With CCSD(T)//ωB97X-D3(BJ), we obtain for the silylation channel of the gas-phase NbI5 + SiH4 reaction leading to Nb(SiH3)I4 + HI (remark: not checked against measurements) a reaction enthalpy at 298 K of 82.2 kJ/mol.

With r²SCAN-D4//PBE0-D3(BJ), we obtain for the gas-phase reaction Cu(hfac)2 → Cu(hfac)(CF3) + CF3C(O)CHCO (hfac: hexafluoroacetylacetonate) (remark: not checked against measurements) a reaction enthalpy at 298 K of 239.3 kJ/mol.

With r²SCAN-D4//PBE0-D3(BJ), we obtain for the gas-phase reaction Zn(Me-amd)2 + H2O → Zn(OH)(Me-amd) + HMe-amd (Me-amd: N,N'-dimethylacetamidinato) (remark: not checked against measurements) a reaction enthalpy at 298 K of 37.4 kJ/mol.

With r²SCAN-D4//ωB97X-D3(BJ), we obtain for the vapor-phase conversion of IrF6 and TiCl4 into IrClF5 and TiCl3F by exchange of ligands (remark: not checked against measurements; strong spin-orbit coupling is left out) a reaction enthalpy at 298 K of -58.6 kJ/mol.

With CCSD(T)//PBE0-D3(BJ), we obtain for the gas-phase reaction Sc(vinyl)3 → ScH(vinyl)2 + C2H2 (remark: not checked against measurements) a reaction enthalpy at 298 K of 195.4 kJ/mol.

With r²SCAN+rVV10//PBE0-D3(BJ), we obtain for the gas-phase reaction TiI3 → TiI2 + I (remark: not checked against measurements) a reaction enthalpy at 298 K of 301.1 kJ/mol.

With ωB97M(2)//PBE0-D3(BJ), we obtain for the gas-phase reaction SiH3OCH(CH2N(CH3)2)(CH3) → CH3N(CH3)CH2C(CH3)O + SiH4 (remark: not checked against measurements) a reaction enthalpy at 298 K of 145.0 kJ/mol.

With ωB97M-V//PBE0-D3(BJ) in PySCF, we obtain for the gas-phase reaction CoF2 + NH3 → CoF(NH2) + HF (remark: not checked against measurements) a reaction enthalpy at 298 K of 67.7 kJ/mol.

With RPBE//PBE0-D3(BJ), we obtain for the gas-phase reaction AlH(CH3)2 → AlH(CH2) + CH4 (remark: not checked against measurements) a reaction enthalpy at 298 K of 232.4 kJ/mol.

Calculations on the gas-phase proton-transfer reaction MoO2F2 + HI → MoO2FI + HF with ωB97M-V//ωB97X-D3(BJ) (remark: this method missed its lab check on transition metals' reaction enthalpies) yield a reaction enthalpy at 298 K of 7.2 kJ/mol, a Gibbs energy of reaction at 100 °C and 1 bar of 6.0 kJ/mol, a Gibbs energy of reaction at 200 °C and 1 bar of 5.7 kJ/mol, a Gibbs energy of reaction at 300 °C and 1 bar of 5.3 kJ/mol and a Gibbs energy of reaction at 400 °C and 1 bar of 5.0 kJ/mol.

Calculations on the gas-phase reaction Si(CH3)3(OCH3) + cyclo[CH2SiH2CH2SiH2] → Si(CH3)3(CH2SiH2CH2SiH2OCH3) (second reactant: a molecular model of a carbosilane ring of two Si; surface modeled: a low-k organosilicate) with ωB97M-V//ωB97X-D3(BJ) (remark: not checked against measurements) yield a reaction enthalpy at 298 K of -86.0 kJ/mol, a Gibbs energy of reaction at 100 °C and 1 bar of -24.3 kJ/mol, a Gibbs energy of reaction at 200 °C and 1 bar of -6.6 kJ/mol, a Gibbs energy of reaction at 300 °C and 1 bar of 11.2 kJ/mol and a Gibbs energy of reaction at 400 °C and 1 bar of 29.0 kJ/mol.

Calculations on the gas-phase reaction AlHF2 → AlF2 + H with rev-vdW-DF2//PBE0-D3(BJ) (remark: not checked against measurements) yield a reaction enthalpy at 298 K of 346.2 kJ/mol.

Calculations on the gas-phase reaction Sc(Me-amd)Cp2 → Sc(CH3NC(CH2)NCH3)Cp + CpH (Me-amd: N,N'-dimethylacetamidinate) with optB88-vdW//PBE0-D3(BJ) (remark: not checked against measurements) yield a reaction enthalpy at 298 K of 287.4 kJ/mol.

With r²SCAN-D4//ωB97X-D3(BJ), we obtain for the gas-phase oxidative addition Ir(Me-amd)(CO)2 + HCl → IrH(Me-amd)Cl(CO)2 (Me-amd: N,N'-dimethylacetamidinate) (remark: the same calculation in ωB97M-V missed its lab check on transition metals' reaction enthalpies; the path may end in a higher isomer of the product) a reaction enthalpy at 298 K of -79.8 kJ/mol.

With CCSD(T)//PBE0-D3(BJ), we obtain for the gas-phase reaction TaI5 → TaI4 + I (remark: not checked against measurements) a reaction enthalpy at 298 K of 181.5 kJ/mol.

With CCSD(T)//ωB97X-D3(BJ), we obtain for the gas-phase reaction Al(CH3CH(CH3)O)(CH3)2 + SiF(OH)(OSiH3)2 → Al(OSiF(OSiH3)2)(CH3)2 + CH3CH(CH3)OH (second reactant: a molecular model of a silanol beside a fluoride; surface modeled: silica) (remark: not checked against measurements; the pair has a much lower bound form, so the molecule may stay on the site instead; the new group bends back onto the metal, which a surface may not allow) a reaction enthalpy at 298 K of -29.6 kJ/mol.